{"formula": "MgCd2Hg3S6", "sg": "Cm", "xc": "AM05", "calculated width of the largest electronic gap close to E_F [eV]": 0.414, "calculated electronic gap between occupied and empty levels [eV]": 0.414}
{"formula": "La3YO6", "sg": "Cm", "xc": "hybrid DFT (HSE06)", "calculated width of the largest electronic gap close to E_F [eV]": 5.387, "calculated electronic gap between occupied and empty levels [eV]": 5.387}